{"formula": "slab model of the tetragonal Hf₀.₅Zr₀.₅O₂ (110) surface (P42/nmc, free-standing, 6 cation layers)", "case": "indexing cell 3.6 × 3.6 × 5.2 Å, alternate-plane Hf/Zr order, substitution per face: 2 NH for O per 26 Å²", "xc": "PBEsol on r2SCAN+rVV10 geometries", "remark": "not checked against measurements; it may have no barrier to the lower form; only metastable", "surface energy (mean of both faces, relative to the crystal and free NH3 and H2O at 0 K) [J/m2]": 2.81, "total energy referenced to the monoclinic (P21/c) bulk crystal and isolated NH₃ and H₂O at T = 0 K [meV per cation]": 874.6, "reaction energy relative to the bare film per O replaced by NH, with NH₃ consumed and H₂O released (negative if favorable) [eV]": 0.779}
{"formula": "freestanding ZrO₂ membrane with (001) faces and 7 cation layers, derived from the monoclinic P21/c polymorph", "case": "unpassivated", "xc": "one-shot HSE06 on r2SCAN+rVV10 orbitals and geometries", "remark": "not checked against measurements", "surface energy (mean of both faces) [J/m2]": 1.48, "E − E(bulk monoclinic P21/c) [meV per cation]": 354.1}
{"formula": "TiSi", "sg": "Pnma", "case": "(011) surface, outer planes as cut: Si2/Ti2/Ti2/Si2 at depths of 0.0/0.8/1.5/2.3 Å, axes: 6.5 × 3.6 × 5.0 Å", "xc": "optB88-vdW//rev-vdW-DF2", "remark": "not checked against measurements", "surface energy [J/m2]": 2.19}
{"formula": "CoSi(310) surface", "sg": "P2₁3", "case": "outer planes as cut: Si/Co/Co/Si at depths of 0.0/0.1/0.2/0.3 Å", "xc": "rev-vdW-DF2", "remark": "not checked against measurements", "surface energy [J/m2]": 2.27}
{"formula": "Cu", "sg": "Fm-3m", "case": "(5 -1 1) face, off-cut from (100), not reconstructed", "xc": "r2SCAN+rVV10 on rescaled PBEsol geometries", "remark": "not checked against measurements", "surface energy [J/m2]": 2.10}
{"formula": "freestanding HfO₂ membrane with (-111) faces and 5 cation layers, derived from the monoclinic P21/c polymorph", "case": "6 H₂O(ads) per side per cell, cell area 44 Å²", "xc": "LDA on r2SCAN+rVV10 geometries", "remark": "the same calculation in r2SCAN+rVV10 missed its lab check", "surface energy (mean of both faces, relative to the crystal and free H2O at 0 K) [J/m2]": -1.66, "average adsorption energy E_ads per H₂O molecule, referenced to the clean slab (negative if favourable) [eV]": -1.384}
{"formula": "TiN", "sg": "Fm-3m", "case": "(111) surface, terminated by nitrogen atoms,, unreconstructed surface", "xc": "RPBE on rescaled PBEsol geometries", "remark": "not checked against measurements", "surface energy (chemical potentials midway between the pure elements' limits) [J/m2]": 2.94}
{"formula": "ScSi(130) surface", "sg": "Cmcm", "case": "outer planes as cut: Si/Si/Sc/Sc at depths of 0.0/1.3/1.7/2.1 Å, axes: 4.0 × 9.9 × 3.7 Å", "xc": "optB88-vdW//rev-vdW-DF2", "remark": "not checked against measurements", "surface energy (at mid-range chemical potentials) [J/m2]": 2.41}
{"formula": "Ir(557) surface", "sg": "Fm-3m", "case": "off-cut from (111), not reconstructed", "xc": "LDA on rescaled PBEsol geometries", "remark": "not checked against measurements", "surface energy [J/m2]": 3.10}
{"formula": "Mo3Si", "sg": "Pm-3n", "case": "(210) surface, outer planes as cut: Mo4Si/Mo/Si/Mo at depths of 0.0/0.5/1.1/1.6 Å", "xc": "RPBE//rev-vdW-DF2", "remark": "not checked against measurements", "surface energy (at mid-range chemical potentials) [J/m2]": 2.71}
{"formula": "6-cation-layer α-Ga₂O₃(11-20) slab (corundum, R-3c) in vacuum", "case": "indices for (a, b, c) = (5.0, 5.0, 13.4) Å, 4 H₂O(ads) per 39 Å² on each side", "xc": "r2SCAN on r2SCAN+rVV10 geometries", "remark": "the same calculation in r2SCAN+rVV10 missed its lab check", "surface energy (mean of both faces, relative to the crystal and free H2O at 0 K) [J/m2]": -0.50, "average adsorption energy E_ads per H₂O molecule, referenced to the clean slab (negative if favourable) [eV]": -1.286}
{"formula": "Mo(750) surface", "sg": "Im-3m", "case": "off-cut from (110), not reconstructed", "measured": "Mo (bcc, Im-3m): mean surface energy = 2.2 J/m²", "xc": "PBEsol", "remark": "not checked against measurements", "surface energy [J/m2]": 3.35}
{"formula": "Al₃Sc(223) surface", "case": "L12 structure, unreconstructed, vicinal to (111), second lowest-energy edge termination in PBEsol at midway chemical potentials, whose least coordinated atom is Al with 7 neighbours, with 0.33 fewer Sc atoms per period than the crystal and its terraces would have", "xc": "LDA on rescaled PBEsol geometries", "remark": "not checked against measurements", "surface energy (chemical potentials midway between the pure elements' limits) [J/m2]": 1.65}
{"formula": "a free-standing (101) film of 4 cation layers cut from anatase (I41/amd) TiO2", "case": "bare", "xc": "r2SCAN+rVV10", "remark": "not checked against measurements", "surface energy (mean of both faces) [J/m2]": 0.84, "absolute vacuum-level difference between the two surfaces [eV]": 0.00}
{"formula": "a free-standing (0001) film of 3 cation layers cut from wurtzite (P63mc) ZnO", "case": "2×2 cell, with 2 × (OH⁻ added on the positive face and H⁺ added on the negative face) per 36 Å² cell", "xc": "PBEsol on r2SCAN+rVV10 geometries", "remark": "not checked against measurements", "surface energy (mean of both faces, relative to the crystal and free H2O at 0 K) [J/m2]": 0.46, "ΔE vs. bulk WZ (P63mc) + free H₂O at 0 K [meV per cation]": 173.4}
{"formula": "NiSi2", "sg": "Fm-3m", "case": "(111) surface, outer planes as cut: Ni/Si/Si/Ni at depths of 0.0/0.8/2.4/3.1 Å", "xc": "r2SCAN+rVV10//rev-vdW-DF2", "remark": "not checked against measurements", "surface energy (at mid-range chemical potentials) [J/m2]": 2.34}
{"formula": "VAl₃(103) surface", "sg": "I4/mmm", "case": "outer planes as cut: V/Al/Al/Al at depths of 0.0/0.6/1.1/1.7 Å, axes: 3.8 × 3.8 × 8.3 Å", "xc": "RPBE//rev-vdW-DF2", "remark": "not checked against measurements", "surface energy (at mid-range chemical potentials) [J/m2]": 2.29}
{"formula": "a free-standing (-201) film of 6 cation layers cut from θ (C2/m) Al2O3", "case": "indexed on a 11.8 × 2.9 × 5.6 Å cell, bare", "xc": "r2SCAN+rVV10", "remark": "not checked against measurements", "surface energy (mean of both faces) [J/m2]": 1.63, "energy relative to the bulk α (corundum, R-3c) phase [meV per cation]": 424.9, "energy of the crystal that it was cut from relative to the bulk α (corundum, R-3c) phase [meV per cation]": 76.9, "absolute vacuum-level difference between the two surfaces [eV]": 0.00}
{"formula": "WSi2", "case": "(1 1 -1) surface, C11b structure, unreconstructed, vicinal to (110), lowest-energy edge termination in PBEsol at midway chemical potentials, whose least coordinated atom is Si with 5 neighbours, with 1 more Si atom per period than the crystal and its terraces would have", "xc": "LDA on rescaled PBEsol geometries", "remark": "not checked against measurements", "surface energy (chemical potentials midway between the pure elements' limits) [J/m2]": 2.46}